ωB97M-V/C-PCM//B3LYP-D4 run on NH2OH + SiF2(OH)(CH2SiH3) reaction yielding SiH3(CH3) + SiF2(OH)(ONH2) in water, undissociated molecules at 1 mol/L in pure water, no explicit solvent (remark: checked against only a few measurements) finished: Gibbs energy of reaction at 25 °C = -73.9 kJ/mol
r²SCAN-D4/SMD//B3LYP-D4 run on H2O2(aq) + Y(OH)2(OHf(OH)3)(H2O)(aq) → Hf(OH)3(OOH)(aq) + Y(OH)3(H2O)(aq), undissociated molecules at 1 mol/L in pure water, no explicit solvent (remark: checked against only a few measurements) finished: Gibbs energy of reaction at 25 °C = 8.4 kJ/mol
PBE0-D3(BJ)/SMD//B3LYP-D4 run on H2O + SiH2(OH)2 reaction yielding SiH(OH)3 + H2 in water, undissociated molecules at 1 mol/L in pure water, no explicit solvent (remark: checked against only a few measurements) finished: Gibbs energy of reaction at 25 °C = -84.3 kJ/mol
ωB97M-V/C-PCM//B3LYP-D4 run on the aqueous reaction HF + In(NH2)2(NH3)(NHIn(NH2)2(NH3)) → InF(NH2)2(NH3) + In(NH2)3(NH3), undissociated molecules at 1 mol/L in pure water, no explicit solvent (remark: checked against only a few measurements) finished: Gibbs energy of reaction at 25 °C = -74.2 kJ/mol
PBE0-D3(BJ)/SMD//B3LYP-D4 run on aqueous reaction HOOCCOOH + Ti(OH)3(OTi(OH)3) → Ti(OH)3(OC(O)(C(O)(OH))) + Ti(OH)4, undissociated molecules at 1 mol/L in pure water, no explicit solvent (remark: checked against only a few measurements) finished: Gibbs energy of reaction at 25 °C = 10.1 kJ/mol
PBE0-D3(BJ)/SMD//B3LYP-D4 run on aqueous reaction between Si(OH)3(OBF(OH)) and H2O2 yielding BF(OH)(OOH) plus Si(OH)4, undissociated molecules at 1 mol/L in pure water, no explicit solvent (remark: checked against only a few measurements) finished: Gibbs energy of reaction at 25 °C = 10.6 kJ/mol
ωB97M-V/SMD//B3LYP-D4 run on aqueous reaction H3PO4 + Ga(OH)2(NHGaCl2(H2O))(H2O) → P(O)(OH)2(OGaCl2(H2O)) + Ga(OH)2(NH2)(H2O), undissociated molecules at 1 mol/L in pure water, no explicit solvent (remark: checked against only a few measurements) finished: Gibbs energy of reaction at 25 °C = -31.1 kJ/mol, electronic energy of reaction = -26.9 kJ/mol
r²SCAN-D4/SMD//B3LYP-D4 run on SiF3(SiH2PH2) + H2O reaction yielding SiF3(OH) + SiH3(PH2) in water, undissociated molecules at 1 mol/L in pure water, no explicit solvent (remark: checked against only a few measurements) finished: Gibbs energy of reaction at 25 °C = -116.1 kJ/mol